## bare MgO(100), surface Mg atom (bonded to 5 O; 2.2 Å below the adsorbate-free surface's top heavy atom) beside intact adsorbed SiHCl3, coverage 0.71 per nm²
PBEsol ΔSCF on r2SCAN+rVV10 geometries results
remark: its lab check passed, but had no case like this; a bond of the surface opens
binding energy offset of the magnesium 2p3/2 photoemission peak from the substrate's own peak: 0.45 eV

## SiO$_{2}$(101) (α-cristobalite, single SiOH: 4.9 nm⁻²), Mg atom (in C5H5MgO3; bonded to C, and to 4 O of the surface) of the adsorbed product of the step O-Mg(C5H5)* + O3 → O-Mg(C5H5O3)* (earlier: MgCp2 binds at O-H and loses Cp as CpH), coverage 0.61 per nm²
PBEsol ΔSCF on r2SCAN+rVV10 geometries results
remark: not checked against measurements; the product may have lower forms
Mg 2p3/2 binding-energy shift from the gas-phase MgCp2 reference (Mg bonded to 10 C): -0.78 eV

## clean Ta(110), Mg atom (in C10H8Mg; bonded to 7 C, and to 3 Ta of the surface) of reacted MgCp2 (split into C10H8Mg (on Ta) and 2 × H (on Ta)), coverage 0.81 per nm²
RPBE ΔSCF on r2SCAN+rVV10 geometries results
remark: not checked against measurements; other products may be lower
core-level Mg 2p3/2 binding-energy shift (relative to Mg bonded to 10 C in gaseous MgCp2, after adding the adsorbate-free surface's work function): -1.50 eV